{"formula": "LiRaFeF6 (11-20) surface", "sg": "P312, no. 149", "case": "8.0 Å slab", "xc": "r²SCAN", "surface energy γ [J/m2]": 0.6}
{"formula": "PtPdTe4 (110) surface", "sg": "C2/m, no. 12", "case": "4.0 Å slab", "xc": "PBEsol", "surface energy γ [J/m2]": 0.6}
{"formula": "La5In3 (101) surface", "sg": "I4/mcm, no. 140", "case": "8.3 Å slab", "xc": "r²SCAN", "surface energy γ [J/m2]": 0.8}
{"formula": "Mo2Rh2Pt5 (100) surface", "sg": "C2/m, no. 12", "case": "4.1 Å slab", "xc": "PBEsol", "surface energy γ [J/m2]": 2.6}
{"formula": "Y2LuScO6 (010) surface", "sg": "P21/c, no. 14", "case": "8.2 Å slab", "xc": "HISS", "remark": "doubtful: it includes the strain energy of another functional's geometry", "surface energy γ [J/m2]": 1.5}
{"formula": "TiRuP", "sg": "P-62m", "case": "(10-10) surface, 16.1 Å film", "xc": "r2SCAN+SOC", "remark": "doubtful: it includes the strain energy of another functional's geometry", "surface energy γ [J/m2]": 2.5}
{"formula": "KTe (11-20) surface", "sg": "P63/mmc, no. 194", "case": "11.1 Å slab", "xc": "r²SCAN", "surface energy γ [J/m2]": 0.3}
{"formula": "ordered Ta0.5Nb0.5Mo (100) surface", "sg": "Cmm2, no. 35", "case": "9.5 Å slab", "xc": "PBEsol", "surface energy γ [J/m2]": 3.4}
{"formula": "rock-salt TaC (001) surface", "case": "6.7 Å slab", "observed": "TaC (phase not stated): mean surface energy 1.29 J/m² (1373 K)", "xc": "PET-OMAD-S (machine-learned potential)", "surface energy γ [J/m2]": 1.7}
{"formula": "HfTi5In6", "sg": "Immm", "case": "(001) surface, 19.0 Å film", "xc": "r²SCAN", "surface energy γ [J/m2]": 1.4}
{"formula": "RhPt4Al5 (110) surface", "sg": "P4/m, no. 83", "case": "14.3 Å slab", "xc": "MACE-MPA-0 (machine-learned potential)", "surface energy γ [J/m2]": 1.6}
{"formula": "L21 MnCu2Al (110) surface", "case": "4.1 Å slab", "xc": "MACE-MPA-0 (machine-learned potential)", "surface energy γ [J/m2]": 1.4}
{"formula": "Hf3Au5 (110) surface", "sg": "P4/mmm, no. 123", "case": "12.4 Å slab", "xc": "r2SCAN+rVV10", "remark": "doubtful: it includes the strain energy of another functional's geometry", "surface energy γ [J/m2]": 1.7}
{"formula": "HfTi4MoN6 (110) surface", "sg": "C2/m, no. 12", "case": "8.6 Å slab", "xc": "r2SCAN+rVV10", "surface energy γ [J/m2]": 2.5}
{"formula": "η-Mn3N2", "sg": "I4/mmm", "case": "(110) surface, 4.0 Å film", "xc": "SevenNet-0 (machine-learned potential)", "remark": "not the ground state", "surface energy γ [J/m2]": 0.6}
{"formula": "UTcC2", "sg": "Pnma", "case": "(001) surface, 16.4 Å film", "xc": "HSE06", "remark": "doubtful: it includes the strain energy of another functional's geometry", "surface energy γ [J/m2]": 2.9}
{"formula": "ErPd2Si2 (100) surface", "sg": "I4/mmm, no. 139", "case": "4.1 Å slab", "xc": "PBEsol", "surface energy γ [J/m2]": 1.5}
{"formula": "MgZr3N4 (100) surface", "sg": "I4/mmm, no. 139", "case": "11.3 Å slab", "xc": "MACE-MPA-0 (machine-learned potential)", "surface energy γ [J/m2]": 1.3}
{"formula": "TiNiSi-type YPdAl (001) surface", "case": "11.5 Å slab", "xc": "MS1", "remark": "doubtful: it includes the strain energy of another functional's geometry", "surface energy γ [J/m2]": 1.5}
{"formula": "Li2AgAsS4", "sg": "I-42m", "case": "(100) surface, 5.5 Å film", "xc": "PBEsol", "surface energy γ [J/m2]": 0.5}
{"formula": "ZrRhAg2", "sg": "I4/mmm", "case": "(100) surface, 7.6 Å film", "xc": "r²SCAN", "surface energy γ [J/m2]": 1.7}
{"formula": "Ag5F6 (010) surface", "sg": "C2/m, no. 12", "case": "14.6 Å slab", "xc": "r²SCAN", "remark": "doubtful: it includes the strain energy of another functional's geometry", "surface energy γ [J/m2]": 0.8}
{"formula": "Pu2Rh2In", "sg": "P4/mbm", "case": "(100) surface, 7.4 Å film", "xc": "PBEsol", "surface energy γ [J/m2]": 1.5}
{"formula": "V2W5 (001) surface", "sg": "C2/m, no. 12", "case": "6.9 Å slab", "xc": "HSE06", "remark": "doubtful: it includes the strain energy of another functional's geometry", "surface energy γ [J/m2]": 4.2}